Simulation summary

Formula  Space group  Theory  Result
Br6PbPt  C2/c  r2SCAN+rVV10  density 6.18 g/cm³; E_compound − E_competing phases -28 meV atom⁻¹; cohesive energy (E_coh) 2.89 eV per atom
ordered Mg0.5Cd0.5SnAs2  I-4  r2SCAN+rVV10  bulk elastic modulus 56 GPa